{"compound": "Al2B2N3As", "space_group": "Cm", "method": "PET-OMAD-S (machine-learned potential)", "average volume per atom [Å³ per atom]": 12.1}
{"compound": "orthorhombic RaAg2SnSe4", "space_group": "I222", "method": "r2SCAN meta-GGA", "average volume per atom [Å³ per atom]": 29.7}
{"compound": "tetragonal Pt6PbAl", "space_group": "P4/mmm", "method": "DFT (PBEsol)", "average volume per atom [Å³ per atom]": 15.7}
{"compound": "CrIr2", "space_group": "Cmcm", "method": "PET-OMat-S (machine-learned potential)", "average volume per atom [Å³ per atom]": 13.5}